Simulation summary

Crystal & Symmetry & System & Theory & off-center displacement of B [Å] \\
\hline
wurtzite beryllia & P6$_3$mc & boron-for-beryllium substitution, charge state +1 & r²SCAN & 0.00 \\
magnesia & Fm-3m & boron-for-magnesium substitution, uncharged, unpaired electrons: 1, B shifted off its ideal site & r²SCAN & 0.68 \\